First-principles data

1. SrCa$_{3}$Au$_{2}$P$_{2}$ (Cm): evGW0@r2SCAN calculated band gap 1.05 eV
2. Ta$_{3}$NbV (010) surface (C2/m), 9.1 Å thick: HSE calculated band gap 0.00 eV